Computed values

| Crystal | Symmetry | System | Theory | Remark | Result |
|---|---|---|---|---|---|
| InCu7O4 | No. 12 | neutral vacancy on the oxygen sublattice (V_O) (3-fold site), 24-atom supercell, referenced to the pure elements | MACE-MPA-0+D3(BJ) (machine-learned potential) | - | E_f 2.11 eV |
| ordered In0.5Ga0.5N | - | slab model of the (11-20) surface, about 8 Å thick, orientation given in the ordered crystal's axes, with aluminum in place of the outermost indium | DFT (PBEsol) | - | valence band maximum below the vacuum level 5.45 eV |
| stibnite diantimony trisulfide | No. 62 | atomically thin sheet, 2 layers thick | HSE06@PBE | - | valence band maximum below the vacuum level 5.84 eV |
| InSi2TaO8 | I-4m2 | Ti substituting for In, 1 in 4 | DFT (PBEsol) | - | net μ_spin per cell 1 Bohr magnetons; largest atomic spin magnetic moment 0.928 Bohr magnetons |
| K5Sr2P3 | I4/mmm | - | DFT (r2SCAN) | - | c44 12.64 GPa; isotropic Poisson ratio (VRH) 0.248; polycrystalline P-wave velocity 4.178 km s⁻¹; polycrystalline transverse sound velocity 2.419 km s⁻¹; elastic-constant Debye temperature TD 247.7 K |
| HfNiSi2 | No. 31 | - | WC | doubtful: it includes the strain energy of another functional's geometry | E_f -0.64 eV per atom |
| HgZnSSe(11-20) | No. 156 | 8.0 Å thin film | PW91 | doubtful: it includes the strain energy of another functional's geometry | γ_surf 0.06 J m-2 |
| Fe2CoNi(1 1 0) | No. 123 | 6.1 Å thin film | DFT (PBEsol) | doubtful: the cell's symmetry or starting geometry may have kept it from a lower structure | nearest-neighbor distance averaged over all atoms 2.376 Å; separation of the film's two opposite outermost atomic planes 4.137 Å; shortest interatomic distance 2.321 Å |
| C1b NiMnSb(1 1 0) | - | 6.3 Å thin film | DFT (PBE) | doubtful | D(E) averaged from about 0.2 eV below to about 0.2 eV above EF 0.374 states/eV per atom |
| HfTaTe4 | No. 10 | atomically thin sheet, 3 layers thick | optB88-vdW | - | WF 4.72 eV |
| Al2Cd | No. 139 | neutral vacancy on the cadmium sublattice (V_Cd), calculated in a cell of 27 atoms | DFT (PBE) | - | mean radial shift ⟨Δr⟩ of the defect's first neighbours (negative if inward) -0.073 Å; largest displacement of a host atom 0.271 Å |
| ordered InP0.6As0.4(11-20) | No. 160 | 8.4 Å thin film | PET-OMat-S (machine-learned potential) | - | γ_surf 0.50 J m-2 |
| Sc9Al9SN17 | P31m | - | DFT-LDA | - | largest atomic spin magnetic moment 0.095 Bohr magnetons |
| In2GaAl2As5 | No. 160 | - | PET-OMAD-S (machine-learned potential) | - | E_f -0.29 eV per atom |
| SrCd2As2(10-11) | No. 164 | 6.8 Å thin film | DFT (PBEsol) | - | computed Eg^dir 0.704 eV |
| HfZrTiN3 | No. 44 | - | DFT (r2SCAN) | - | D(E) averaged from about 0.4 eV below to about 0.4 eV above EF 0.369 states/eV per atom |
| PbFCl(11-20) | No. 194 | 4.3 Å thin film | SevenNet-l3i5 (machine-learned potential) | - | γ_surf 0.15 J m-2 |
| Sc3GaN4 | P4/mmm | neutral Ga vacancy, 32-atom cell, from the pure elements | DFT (PBEsol) | - | E_f 4.72 eV |
| Ta2O5 (ditantalum pentoxide) | No. 65 | nitrogen dopant on an oxygen site (N_O) (site 1 of 3), N doping level: 5% | DFT (PBEsol) | - | a-axis length 3.844 Å; length of lattice vector b 13.02 Å; length of lattice vector c 3.864 Å; doped-site bond distance d_avg, averaged over the 2 nearest neighbours 1.989 Å; lattice volume change on a per-atom basis -0.148 % |
| Sn2SSe2Te | No. 6 | - | r2SCAN+D3(BJ) | - | cell volume per atom 27.3 Å³/atom |
| FeCo4 | No. 12 | - | PET-OMat-S (machine-learned potential) | without LO-TO splitting | ω_max(Γ) 265 1/cm |
| Cd2SbPS6 | - | sheet | hybrid DFT (HSE06) | - | computed maximum bandgap in the neighbourhood of the Fermi energy 2.661 eV; computed energy gap between occupied and unoccupied states 2.661 eV |
| TiPtSi | Pnma | - | DFT (PBE) | - | E_f -1.01 eV per atom |
| In2TeSe | C2/m | sheet, 1 layer | revTPSS | - | valence band maximum below the vacuum level 5.26 eV |